hexagonal KSrBe2(BO3)2F (P6_3/m)
functional: r2SCAN
K/μ: 2.24
P-wave velocity VP: 7.26 km s⁻¹
shear wave velocity: 3.84 km s⁻¹
average sound velocity: 4.29 km s⁻¹
Debye temperature θD: 567 K
lower limit of lattice thermal conductivity: 1.6 W m-1 K-1

Zn2MnNbO6 (P1)
functional: r2SCAN+U
first-neighbor distance r(Mn–O): 1.90 Å
first-neighbor distance r(Nb–O): 1.91 Å
first-neighbor distance r(Zn–O): 1.94 Å

monoclinic CsAsOF4 (P2_1/c)
functional: r2SCAN
electron DOS mass mde: 0.85 m₀
effective DOS Nc (T = 300 K): 2e+19 per cm³
CB1–CB2 separation: 0.30 eV
effective mass of a hole (m*h): 32 m₀
mdh*: 21 m₀
VB effective density of states at 300 K: 2.3e+21 per cm³

triclinic C28H12F4N4O2S2 (P-1)
functional: r2SCAN + SOC
spin splitting of the valence band: 0.00 meV
linear spin-splitting coefficient for holes: 0.00 eV Å
CB spin splitting: 0.00 meV
linear spin-splitting coefficient of the conduction band: 0.00 eV Å